Simulation summary

bare Ta(110) surface, ordered monolayer of the phosphonic acid C7H9O3P (R-PO(OH)2 → RPO3H* + ½ H2, R = benzyl), molecules packed at 4.35 per nm², 2 to a cell by optB88-vdW on rev-vdW-DF2 geometries (remark: not checked against measurements) → grafting energy per molecule from the vapour onto the ungrafted surface (favourable when negative) -3.70 eV
bare (110)-oriented RuAl surface, ordered monolayer of the thiol C6H5F9S (R-SH → RS* + ½ H2, R = 1H,1H,2H,2H-perfluorohexyl), molecules packed at 2.28 per nm², 2 to a cell by optB88-vdW on rev-vdW-DF2 geometries (remark: not checked against measurements; r2SCAN+rVV10's magnetism here may be an artefact) → grafting energy per molecule from the vapour onto the ungrafted surface (favourable when negative) -2.68 eV
hydroxylated α-Al2O3(0001) slab with 15.3 bridging OH per nm² of surface, ordered monolayer of the aminosilane C15H36N2Si (O-H* + R-SiMe2(NMe2) → O-SiMe2R* + HNMe2, R = 11-aminoundecyl), molecules packed at 2.56 per nm², 2 to a cell by optB88-vdW on rev-vdW-DF2 geometries (remark: not checked against measurements) → grafting energy per molecule from the vapour onto the ungrafted surface (favourable when negative) -1.49 eV
bare (110)-oriented NiAl surface, ordered monolayer of the thiol C11H24OS (R-SH → RS* + ½ H2, R = 11-hydroxyundecyl), molecules packed at 3.46 per nm², 2 to a cell by BEEF-vdW on rev-vdW-DF2 geometries (remark: not checked against measurements) → grafting energy per molecule from the vapour onto the ungrafted surface (favourable when negative) -1.52 eV, work function of the bare surface 4.89 eV